First-principles data

F_O in amorphous In-Ga-Zn-O (In:Ga:Zn = 10:1:1) (at an O site originally bonded to In at 2.09 Å, In at 2.15 Å, In at 2.26 Å, In at 2.42 Å) was studied in HSE06 (remark: a learned potential made the glass; not checked against measurements; one site in one model), where its Fermi level, counted upwards from the conduction band minimum, at which the ion takes two electrons and parts into a neutral O vacancy and a distant ion (charge +1) equals 0.75 eV.
Cl_O in amorphous In-Ga-Zn-O (In:Ga:Zn = 1:1:2) (at an O site originally bonded to Zn at 1.94 Å, Zn at 2.00 Å, In at 2.12 Å, Ga at 2.14 Å) was studied in r2SCAN (remark: a learned potential made the glass; not checked against measurements; one site in one model; includes a lasting rearrangement of the glass), where its Fermi level, counted upwards from the conduction band minimum, at which the ion takes two electrons and parts into a neutral O vacancy and a distant ion (charge +1) equals 0.53 eV.
Cl on O's site in amorphous InGaZnO4 of low density (5.24 g/cm³) (at an O site originally bonded to Ga at 1.82 Å, In at 2.15 Å, In at 2.19 Å) was studied in HISS (remark: a learned potential made the glass; not checked against measurements; one site in one model), where its Fermi level, counted upwards from the conduction band minimum, at which the ion takes two electrons and parts into a neutral O vacancy and a distant ion (charge +1) equals 0.13 eV.
Within HISS, F_O in amorphous In-Ga-Zn-O (In:Ga:Zn = 2:1:3) (at an O site originally bonded to Ga at 1.84 Å, Zn at 2.00 Å, Ga at 2.15 Å, In at 2.18 Å) (remark: a learned potential made the glass; not checked against measurements; one site in one model) is found to have a Fermi level, counted upwards from the conduction band minimum, at which the ion takes two electrons and parts into a neutral O vacancy and a distant ion (charge +1) of 0.30 eV.
Within HSE06, the F dopant at the O site of amorphous Ga-Zn-O with cation ratio Ga:Zn = 1:2 (at an O site originally bonded to Zn at 1.96 Å, Zn at 1.97 Å, Zn at 1.99 Å, Zn at 2.00 Å) (remark: a learned potential made the glass; not checked against measurements; one site in one model) is found to have a Fermi level, counted upwards from the conduction band minimum, at which the ion takes two electrons and parts into a neutral O vacancy and a distant ion (charge +1) of 0.26 eV.
Cl on O's site in amorphous In-Zn oxide (In:Zn = 1:1) (mean over sites) was studied in HISS (remark: a learned potential made the glass; not checked against measurements; the sites that gave a value needn't be typical; some of the neutral vacancies are shallow in r2SCAN, and may ionise in a larger cell), where its Fermi level, counted upwards from the conduction band minimum, at which the ion takes two electrons and parts into a neutral O vacancy and a distant ion (charge +1) equals 0.61 eV.
the Cl dopant at the O site of amorphous In-Zn-O with cation ratio In:Zn = 2:1 (mean over sites) was studied in HSE06 (relaxed in HSE06) (remark: a learned potential made the glass; not checked against measurements; the sites that gave a value needn't be typical; some of the neutral vacancies are shallow in r2SCAN, and may ionise in a larger cell), where its Fermi level, counted upwards from the conduction band minimum, at which the ion takes two electrons and parts into a neutral O vacancy and a distant ion (charge +1) equals 0.80 eV.
Within HISS, F_O in amorphous In-Ga-Zn-O (In:Ga:Zn = 3:1:1) (at an O site originally bonded to Zn at 2.00 Å, Zn at 2.06 Å, In at 2.12 Å, In at 2.21 Å) (remark: a learned potential made the glass; not checked against measurements; one site in one model) is found to have a Fermi level, counted upwards from the conduction band minimum, at which the ion takes two electrons and parts into a neutral O vacancy and a distant ion (charge +1) of 0.68 eV.
the Cl dopant at the O site of amorphous Ga-Zn-O with cation ratio Ga:Zn = 5:1 (at an O site originally bonded to Ga at 1.79 Å, Ga at 1.88 Å, Ga at 1.91 Å) was studied in HSE06 (remark: a learned potential made the glass; not checked against measurements; one site in one model), where its Fermi level, counted upwards from the conduction band minimum, at which the ion takes two electrons and parts into a neutral O vacancy and a distant ion (charge +1) equals -0.83 eV.
Within HSE06 (relaxed in HSE06), Cl on O's site in amorphous Ga-Zn oxide (Ga:Zn = 2:1) (at an O site originally bonded to Ga at 1.82 Å, Ga at 1.84 Å, Zn at 1.95 Å) (remark: a learned potential made the glass; not checked against measurements; one site in one model) is found to have a Fermi level, counted upwards from the conduction band minimum, at which the ion takes two electrons and parts into a neutral O vacancy and a distant ion (charge +1) of -0.09 eV.
F_O in amorphous In-Ga-Zn-O (In:Ga:Zn = 2:1:2) (at an O site originally bonded to Ga at 1.82 Å, In at 2.17 Å, In at 2.27 Å, In at 2.31 Å) was studied in r2SCAN (remark: a learned potential made the glass; not checked against measurements; one site in one model), where its Fermi level, counted upwards from the conduction band minimum, at which the ion takes two electrons and parts into a neutral O vacancy and a distant ion (charge +1) equals 0.98 eV.
Cl_O in amorphous In-Ga-Zn-O (In:Ga:Zn = 3:2:1) (at an O site originally bonded to Ga at 1.88 Å, Zn at 1.98 Å, In at 2.36 Å, In at 2.58 Å) was studied in HSE06 (remark: a learned potential made the glass; not checked against measurements; one site in one model), where its Fermi level, counted upwards from the conduction band minimum, at which the ion takes two electrons and parts into a neutral O vacancy and a distant ion (charge +1) equals 1.05 eV.
Within r2SCAN, F on O's site in amorphous In-Ga-Zn oxide (In:Ga:Zn = 1:3:2) (at an O site originally bonded to Ga at 1.85 Å, In at 2.06 Å, In at 2.12 Å, Zn at 2.47 Å) (remark: a learned potential made the glass; not checked against measurements; one site in one model; it settled at another place or with other bonds) is found to have a Fermi level, counted upwards from the conduction band minimum, at which the ion takes two electrons and parts into a neutral O vacancy and a distant ion (charge +1) of 0.57 eV.
Within HSE06 (relaxed in HSE06), F_O in amorphous In-Ga-Zn-O (In:Ga:Zn = 2:1:1) (at an O site originally bonded to Ga at 1.87 Å, In at 2.10 Å, In at 2.25 Å) (remark: a learned potential made the glass; not checked against measurements; one site in one model) is found to have a Fermi level, counted upwards from the conduction band minimum, at which the ion takes two electrons and parts into a neutral O vacancy and a distant ion (charge +1) of 0.78 eV.
Within HSE06, the F dopant at the O site of amorphous Ga-Zn-O with cation ratio Ga:Zn = 1:5 (at an O site originally bonded to Ga at 1.82 Å, Zn at 1.96 Å, Zn at 2.02 Å, Zn at 2.38 Å) (remark: a learned potential made the glass; not checked against measurements; one site in one model) is found to have a Fermi level, counted upwards from the conduction band minimum, at which the ion takes two electrons and parts into a neutral O vacancy and a distant ion (charge +1) of 0.16 eV.
Within HSE06 (relaxed in HSE06), F_O in amorphous In-Ga-Zn-O (In:Ga:Zn = 3:1:2) (at an O site originally bonded to Ga at 1.90 Å, In at 2.04 Å, In at 2.20 Å) (remark: a learned potential made the glass; not checked against measurements; one site in one model) is found to have a Fermi level, counted upwards from the conduction band minimum, at which the ion takes two electrons and parts into a neutral O vacancy and a distant ion (charge +1) of 0.64 eV.
the F dopant at the O site of amorphous In-Ga-O with cation ratio In:Ga = 1:2 (at an O site originally bonded to Ga at 1.84 Å, Ga at 1.88 Å, In at 2.17 Å) was studied in HSE06 (relaxed in HSE06) (remark: a learned potential made the glass; not checked against measurements; one site in one model), where its Fermi level, counted upwards from the conduction band minimum, at which the ion takes two electrons and parts into a neutral O vacancy and a distant ion (charge +1) equals 0.41 eV.
Cl_O in amorphous In-Ga-Zn-O (In:Ga:Zn = 1:3:6) (mean over sites) was studied in DD-PBE0 (remark: a learned potential made the glass; not checked against measurements; some of the neutral vacancies are shallow in r2SCAN, and may ionise in a larger cell), where its Fermi level, counted upwards from the conduction band minimum, at which the ion takes two electrons and parts into a neutral O vacancy and a distant ion (charge +1) equals -0.14 eV.
Within HISS, Cl on O's site in amorphous In-Ga-Zn oxide (In:Ga:Zn = 1:2:1) (at an O site originally bonded to Zn at 1.93 Å, Zn at 1.94 Å, Zn at 2.01 Å, Ga at 2.02 Å) (remark: a learned potential made the glass; not checked against measurements; one site in one model) is found to have a Fermi level, counted upwards from the conduction band minimum, at which the ion takes two electrons and parts into a neutral O vacancy and a distant ion (charge +1) of 0.85 eV.
Within r2SCAN, the Cl dopant at the O site of amorphous In-Zn-O with cation ratio In:Zn = 1:2 (at an O site originally bonded to Zn at 1.95 Å, Zn at 2.03 Å, In at 2.12 Å, In at 2.51 Å) (remark: a learned potential made the glass; not checked against measurements; one site in one model) is found to have a Fermi level, counted upwards from the conduction band minimum, at which the ion takes two electrons and parts into a neutral O vacancy and a distant ion (charge +1) of 1.07 eV.
the Cl dopant at the O site of amorphous In-Ga-O with cation ratio In:Ga = 2:1 (mean over sites) was studied in r2SCAN (remark: a learned potential made the glass; not checked against measurements; only 4 of 8 sites gave a value; the sites that gave a value needn't be typical; some of the neutral vacancies are shallow in r2SCAN, and may ionise in a larger cell), where its Fermi level, counted upwards from the conduction band minimum, at which the ion takes two electrons and parts into a neutral O vacancy and a distant ion (charge +1) equals 0.91 eV.